Calculations on Na₆BrCl₅ (space group C2/m) with r²SCAN yield a hole mass 19° off the bc-plane normal of 2.6 m₀, an effective mass of holes at 19° to the c-axis of 5.4 m₀ and a hole effective mass along [010] of 7.0 m₀.

Calculations on AuSn₅As₄ (space group I4/mmm) with r²SCAN yield an interband imaginary permittivity ε″ at 0.5 eV of 65, an interband imaginary permittivity ε″ at 0.75 eV of 61, an interband imaginary permittivity ε″ at 1 eV of 72, an interband imaginary permittivity ε″ at 1.25 eV of 53, an interband imaginary permittivity ε″ at 1.5 eV of 39 and an interband imaginary permittivity ε″ at 2 eV of 33.

Calculations on Sr2CaGeO (space group P4/mmm) with r²SCAN yield a first-neighbor distance r(Ca–O) of 2.39 Å, a first-neighbor distance r(Sr–O) of 2.51 Å and a first-neighbor distance r(Sr–Ge) of 3.47 Å.

Calculations on Rb₂LiTiCl₆ (space group C2/m) with r²SCAN+U+rVV10 shifted to the HSE06 gap yield an E_onset (direct absorption, α = 1/μm) of 3.46 eV, a theoretical onset–gap separation (E_onset − E_gap) of 0.72 eV, an E_onset (direct absorption, α = 10/μm) of 4.72 eV, an α_direct at λ = 589 nm of 0.00 per μm and an ideal PCE at 0.5 μm absorber thickness (direct transitions only) of 0.6 %.

With r²SCAN, we obtain for Hf₂CrAl₃ (space group P6₃/mmc) a DOS at EF of 0.44 per eV per atom.

Calculations on Mg15Hf (space group P-6m2) with r²SCAN yield an average atomic basin volume of magnesium from Bader analysis of 18.0 Å3 and an average atomic basin volume of hafnium from Bader analysis of 88.7 Å3.

With r²SCAN shifted to the HSE06 gap, we obtain for CuRhSiS₄ (space group Imma) a long-wavelength limit of the optical refractive index n∞ of 3.19, a high-frequency dielectric constant of 10.2, a n(589 nm) of 3.84, a birefringence Δn at long wavelengths of 0.095, an optical anisotropy Δn (589 nm) of 0.366 and an E_onset (direct absorption, α = 1/μm) of 1.89 eV.

With r²SCAN+rVV10, we obtain for La₂SnTe₅ (space group Pbam) a formation energy from the elements of -1.3 eV per atom.